First-principles data

unsupported (101) nanosheet comprising 8 cationic layers of t-HfO$_2$ (P42/nmc), hkl in the 3.6 × 3.6 × 5.2 Å cell setting, O → 2 F substitution at a coverage of 4 per 45 Å² on each surface by r²SCAN+rVV10 (remark: not checked against measurements; it may have no barrier to the lower form; only metastable) -> mean bond length of O bound to 3 cations (at the face with the lower vacuum level) 2.10 Å, mean Bader charge of O bound to 3 cations (at the face with the lower vacuum level) -1.28 e, mean bond length of O bound to 4 cations (at the face with the lower vacuum level) 2.22 Å, mean Bader charge of O bound to 4 cations (at the face with the lower vacuum level) -1.33 e